Mg2Pt2Ga (Immm), (112) surface by r²SCAN -> work function 4.21 eV